{"formula": "NbSi2", "sg": "P6222", "case": "interstitial Pd", "xc": "r²SCAN", "QTAIM atomic charge q(Pd) [e]": -2.21, "atomic magnetic moment of palladium [μB]": 0, "trace of the relaxation volume tensor [Å^3]": 24.1, "closest Pd-Si contact [angstrom]": 2.21, "closest Pd-Nb contact [angstrom]": 2.73}